| compound | space group | method | remark | result |
|---|---|---|---|---|
| EuSnP | P4/nmm, No. 129 | r²SCAN+rVV10 | metallic, and in good metals electrons carry most of the heat | K/μ 1.50; longitudinal sound velocity 3.98 km/s; transverse speed of sound 2.36 km/s; average sound velocity 2.62 km/s; Debye temp. 263 K; glass limit of κ_lat 0.55 W/(m·K) |
| C22H12N4 | P-1 | r²SCAN+rVV10 | - | formation energy 0.17 eV atom⁻¹ |
| CuScZrS₄ | Imma, No. 74 | r²SCAN | - | Sc quadrupolar coupling constant C_Q (absolute value) 4.69 MHz; highest Sc NQR frequency 0.998 MHz; electric field gradient V_zz at Zr -2.15 ×10²¹ V/m²; EFG asymmetry parameter η at the Zr site 0.81; Zr quadrupolar coupling constant C_Q (absolute value) 9.14 MHz; highest Zr NQR frequency 2.49 MHz |
| RbAsSeO₆ | P312, No. 149 | r²SCAN | - | energy above the convex hull 36 meV atom⁻¹; cohesion energy 3.75 eV atom⁻¹; volumetric mass density 4.29 g/cm³ |
| La₅Sn₃C | P6₃/mcm, No. 193 | r²SCAN | - | ħω_p 1.14 eV; Fermi-surface rms average of v_F 1.45 ×10⁵ m/s; ρ_0λ product 61.0 ×10⁻¹⁶ Ω m²; minimum plasma energy ħω_p 0.83 eV; maximum Drude plasma frequency 1.60 eV; product of resistivity and electron mean free path along the most favourable axis 33.0 ×10⁻¹⁶ Ω m² |
| Cr₂MnCo | Pmmm, No. 47 | r²SCAN | - | magnetic moment 1.02 μ_B/atom |
| MnFeAl2 | P4/mmm | r²SCAN | - | electric field gradient V_zz at Mn 5.35 ×10²¹ V/m²; EFG asymmetry parameter η at the Mn site 0.00; Mn quadrupolar coupling constant C_Q (absolute value) 42.7 MHz; highest Mn NQR frequency 12.8 MHz; electric field gradient V_zz at Fe 2.38 ×10²¹ V/m²; EFG asymmetry parameter η at the Fe site 0.00 |
| La2TiPd3As4 | P-4m2 | r²SCAN | - | ħω_p 2.80 eV; Fermi-surface rms average of v_F 3.78 ×10⁵ m/s; ρ_0λ product 29.8 ×10⁻¹⁶ Ω m²; minimum plasma energy ħω_p 0.96 eV; maximum Drude plasma frequency 3.36 eV; product of resistivity and electron mean free path along the most favourable axis 21.5 ×10⁻¹⁶ Ω m² |
| Sr₂CaBiN | P4/mmm, No. 123 | r²SCAN+rVV10 | - | electric field gradient V_zz at Sr -18.3 ×10²¹ V/m²; EFG asymmetry parameter η at the Sr site 0.03; Sr quadrupolar coupling constant C_Q (absolute value) 135 MHz; highest Sr NQR frequency 22.5 MHz; electric field gradient V_zz at Ca -10.3 ×10²¹ V/m²; EFG asymmetry parameter η at the Ca site 0.00 |
| Sn₄Te₃S | Pmn2₁, No. 31 | r²SCAN+rVV10 | - | average Bader charge of Sn 0.76 e; average Bader charge of Te -0.68 e; average Bader charge of S -1.01 e |
| SrCu2Ag | R3m | r²SCAN | - | 400–700 nm absorption cross section per volume of a sphere in water in the small-particle limit 29 μm²/μm³; 700–1350 nm absorption cross section per volume of a sphere in water in the small-particle limit 5.5 μm²/μm³ |
| NiCuZn | Imm2 | r²SCAN | - | volume per atom 11.6 Å3/atom |